Computed values

CuMo<sub>2</sub>Pt [#99]
functional: DFT-PBEsol
E<sub>form</sub>: 0.03 eV atom⁻¹

Al<sub>3</sub>BaGe<sub>3</sub>H<sub>3</sub>Sr<sub>2</sub> [#146]
functional: PET-OMAD-S (machine-learned potential)
E<sub>form</sub>: -0.55 eV atom⁻¹

Mg<sub>2</sub>Si<sub>2</sub>Sr [#164]
functional: DFT-PBE
E<sub>form</sub>: -0.07 eV atom⁻¹

tantalum(III) nitride [#189]
functional: DFT-PBEsol
E<sub>form</sub>: -1.34 eV atom⁻¹
experiment: TaN (hexagonal): formation enthalpy = -251 kJ/mol (298 K)

GeNbTi [#156]
functional: DFT-PBEsol
E<sub>form</sub>: -0.11 eV atom⁻¹

Al<sub>2</sub>AsBSb<sub>2</sub> [#119]
functional: AM05
remark: doubtful: it includes the strain energy of another functional's geometry
E<sub>form</sub>: 0.07 eV atom⁻¹

AsBaBiMg<sub>2</sub> [#12]
functional: PET-OMAD-S (machine-learned potential)
E<sub>form</sub>: -0.77 eV atom⁻¹

Cu<sub>2</sub>Ru [#139]
functional: PET-OMat-S (machine-learned potential)
E<sub>form</sub>: 0.24 eV atom⁻¹

L12 Ni3Sn [Pm-3m]
functional: DFT (LDA)
E<sub>form</sub>: -0.22 eV atom⁻¹
experiment: Ni3Sn (LT, P63/mmc): formation enthalpy = -93.8 kJ/mol, or -0.243 eV/atom (298 K)

CoCuMoNi [#119]
functional: DFT-PBEsol
E<sub>form</sub>: 0.08 eV atom⁻¹

hexagonal tantalum diboride
functional: DFT-PBE
E<sub>form</sub>: -0.65 eV atom⁻¹
experiment: formation enthalpy = -209.3 kJ/mol, or -0.7231 eV/atom (298 K)

LuPd2Sn [Fm-3m]
functional: AM05
remark: doubtful: it includes the strain energy of another functional's geometry
E<sub>form</sub>: -0.92 eV atom⁻¹